First-principles data

compound & system & functional & remark & result \\
\hline
free-standing ZrO$_{2}$ slab (parent phase: polar orthorhombic Pca21, orientation: (001), cation layers: 8) & polar direction [001], H$_{2}$O taken up on top and bottom (2 each per 27 Å² cell), faces identified by the polarization of the freshly cut slab & one-shot HSE06 on r2SCAN+rVV10 orbitals and geometries & not checked against measurements; the film left that phase as it relaxed, and what it became depends on the search; sensitive to the arrangement of H; the k-mesh can miss a band edge & IP on the negative side of the polarization 5.99 eV; χ (P⁻ surface) 0.54 eV \\
unsupported 6-cation-layer Hf$_{0.5}$Zr$_{0.5}$O$_{2}$ (101) slab cleaved from the tetragonal P42/nmc phase & indexed on a 3.6 × 3.6 × 5.2 Å cell, Hf and Zr in alternate planes, 1×2 cell, bare, doped with 2 La for Hf and 1 O vacancy per 90 Å² cell, dopants in the outermost cation layer at the face with the lower vacuum level before doping & one-shot HSE06 on r2SCAN+rVV10 orbitals and geometries & not checked against measurements; the k-mesh can miss a band edge & E$_{vac}$ − E$_{VBM}$ at the face with the higher vacuum level before doping 8.02 eV; ionisation potential at the surface with the lower vacuum level before doping 7.31 eV; electron affinity on the side that had the higher vacuum level in the undoped film 2.18 eV; electron affinity at the face with the lower pre-doping vacuum level 1.48 eV; calculated band-gap energy (counting any surface states) 5.8 eV \\
a free-standing (110) film of 6 cation layers cut from rutile (P42/mnm) TiO2 & 2×1 cell, bare, doped with 1 Ta for Ti and 1 N for O per 38 Å² cell, dopants in the middle layers & r2SCAN+rVV10 & not checked against measurements; the k-mesh can miss a band edge & ionization potential (IP) at the face with the higher vacuum level 7.46 eV; IP (surface with the lower vacuum level) 7.34 eV; electron affinity χ on the side with the higher vacuum level 5.38 eV; EA (lower-vacuum-level face) 5.25 eV; calculated band-gap energy (counting any surface states) 2.1 eV \\
a free-standing (100) film of 6 cation layers cut from antipolar orthorhombic (Pbca) Hf0.5Zr0.5O2 & indexed on a 10.0 × 5.2 × 5.1 Å cell, Hf and Zr in alternate planes, with 1 × (O replaced by 2 Cl) on each face per 27 Å² cell & one-shot HSE06 on r2SCAN+rVV10 orbitals and geometries & not checked against measurements; the k-mesh can miss a band edge & ionisation potential averaged over the two faces 8.41 eV; electron affinity averaged over both surfaces 3.94 eV; calculated band-gap energy (counting any surface states) 4.5 eV \\
freestanding (101)-oriented rutile GeO$_{2}$ (P42/mnm) film 6 cation layers thick & 2×1 (46 Å²), 1×[O ⟶ 2 F] on each face & one-shot HSE06 on r2SCAN+rVV10 orbitals and geometries & this method missed its lab check; the k-mesh can miss a band edge & E$_{vac}$ − E$_{VBM}$(bulk) averaged over both surfaces 10.17 eV \\
free-standing HfO$_{2}$ slab (parent phase: polar orthorhombic Pca21, orientation: (111), cation layers: 6) & polar axis c, with 1 × (OH⁻ added on the positive face and H⁺ added on the negative face), doped with 1 La for Hf and 1 interstitial H per 45 Å² cell, dopants in the outermost cation layer at the polarization's positive face & r2SCAN+rVV10 & not checked against measurements; includes a lasting rearrangement of the host; sensitive to the arrangement of H; the k-mesh can miss a band edge & ionization potential of the positively poled surface 6.12 eV; IP on the negative side of the polarization 6.30 eV; electron affinity χ of the positively poled surface 1.38 eV; χ (P⁻ surface) 1.56 eV; calculated band-gap energy (counting any surface states) 4.7 eV \\
a free-standing (100) film of 8 cation layers cut from rock salt (Fm-3m) ZnO & 2×2 cell, with 2 HF taken up on each face per 36 Å² cell & r2SCAN+rVV10 & the same calculation in HSE06 missed its lab check; sensitive to the arrangement of H; the k-mesh can miss a band edge & E$_{vac}$ − E$_{VBM}$(bulk) averaged over both surfaces 4.29 eV \\